First-principles data

Crystal, Space group, Case, Theory, Result
MnCs2As2, Cmcm, -, DFT (PBE), net spin moment 0.68 μ_B/atom
epsilon-ZrH2, I4/mmm, at 4 GPa, DFT (PBEsol), volumetric change -2.712 %